Calculated properties

* orthorhombic Ba2LaInS5 (space group Cmc21, #36), T/K = 600: r2SCAN+rVV10 median group velocity of heat-carrying phonons along the direction of lowest thermal conductivity 1.3 km s⁻¹, median relaxation time τ of the heat carriers in the most thermally resistive direction 3.8 ps
* trigonal AgAsSeO6 (space group P312, #149), T/K = 300: r2SCAN meta-GGA median group velocity of heat-carrying phonons along the direction of lowest thermal conductivity 1.9 km s⁻¹, median relaxation time τ of the heat carriers in the most thermally resistive direction 5.0 ps
* CsSmCdTe3 (space group Cmcm), at 300 K: r2SCAN+rVV10 median speed of heat-carrying phonons along the highest-κ direction 1.1 km s⁻¹, median τ of heat-carrying phonons along the κ_max direction 12 ps
* monoclinic Pb3Bi2S6 (space group C2/m, #12), T/K = 300: r2SCAN+rVV10 median speed of heat-carrying phonons along the highest-κ direction 1.1 km s⁻¹, median τ of heat-carrying phonons along the κ_max direction 3.9 ps
* SnS (space group P-1), at 300 K: r2SCAN+rVV10 median speed of heat-carrying phonons along the highest-κ direction 1.2 km s⁻¹, median τ of heat-carrying phonons along the κ_max direction 4.0 ps
* Al5O3N3 (space group Pmm2), at 600 K: r2SCAN meta-GGA median speed of heat-carrying phonons along the highest-κ direction 4.4 km s⁻¹, median τ of heat-carrying phonons along the κ_max direction 6.5 ps
* orthorhombic Ag2O3 (space group Fdd2, #43), T/K = 600: r2SCAN meta-GGA median speed of heat-carrying phonons along the highest-κ direction 2.0 km s⁻¹, median τ of heat-carrying phonons along the κ_max direction 12 ps
* α-Sm2S3, T/K = 300: r2SCAN meta-GGA median group velocity of heat-carrying phonons along the direction of lowest thermal conductivity 1.9 km s⁻¹, median relaxation time τ of the heat carriers in the most thermally resistive direction 12 ps
* gamma-MnO(OH) (space group P21/c, #14), T/K = 300: r2SCAN+U median group velocity of heat-carrying phonons along the direction of lowest thermal conductivity 2.7 km s⁻¹, median relaxation time τ of the heat carriers in the most thermally resistive direction 14 ps
* monoclinic CaBi2O4 (space group C2/m, #12), T/K = 600: r2SCAN+rVV10 median group velocity of heat-carrying phonons along the direction of lowest thermal conductivity 1.5 km s⁻¹, median relaxation time τ of the heat carriers in the most thermally resistive direction 8.2 ps
* monoclinic Sc4OsCl4 (space group C2/c, #15), T/K = 600: r2SCAN meta-GGA median group velocity of heat-carrying phonons along the direction of lowest thermal conductivity 1.8 km s⁻¹, median relaxation time τ of the heat carriers in the most thermally resistive direction 4.9 ps
* patronite VS4 (space group C2/c, #15), T/K = 600: r2SCAN+rVV10 median speed of heat-carrying phonons along the highest-κ direction 3.6 km s⁻¹, median τ of heat-carrying phonons along the κ_max direction 4.5 ps